{"compound": "CdSn2Te2Se", "space_group": "C2", "method": "PBEsol", "density of states within about 0.4 eV of the Fermi energy [states/eV per atom]": 0.212}
{"compound": "trigonal Cd4SeSn2Te5", "space_group": "No. 156", "system": "in the unit cell of Sn2Ge4SeTe5", "method": "TASK", "remark": "doubtful", "density of states within about 0.4 eV of the Fermi energy [states/eV per atom]": 0.122}
{"compound": "orthorhombic Au4LaPd6Sr", "space_group": "No. 71", "method": "PBEsol", "density of states within about 0.4 eV of the Fermi energy [states/eV per atom]": 0.499}
{"compound": "tetragonal H4LaY", "space_group": "No. 129", "system": "m/n superlattice, m = 2, n = 2", "method": "r2SCAN+SOC", "density of states within about 0.4 eV of the Fermi energy [states/eV per atom]": 0.255}
{"compound": "monoclinic NiV", "space_group": "No. 10", "system": "in the unit cell of VRh", "method": "PBEsol", "density of states within about 0.4 eV of the Fermi energy [states/eV per atom]": 1.357, "highest zone-center phonon frequency of the computed cell [1/cm]": 239.4}
{"compound": "monoclinic AlCdTi6Zn4", "space_group": "No. 12", "method": "optPBE-vdW", "density of states within about 0.4 eV of the Fermi energy [states/eV per atom]": 1.021, "spin polarization around the Fermi energy [%]": -6.99, "largest local spin magnetic moment μ_spin [μ_B]": 0.291}
{"compound": "CuCN2", "space_group": "Cmcm", "system": "on the lattice of NiCN2", "method": "HSE06", "remark": "doubtful: a missing or small moment may come from starting with too little spin, or none", "density of states within about 0.4 eV of the Fermi energy [states/eV per atom]": 0.258}
{"compound": "Ca6Mg3AgAu2", "space_group": "Cmmm", "method": "LDA", "density of states within about 0.4 eV of the Fermi energy [states/eV per atom]": 0.705, "energy relative to the composition-weighted average of Ca2MgAu and Ca2MgAg in their P4/mmm forms [meV atom⁻¹]": -1.113}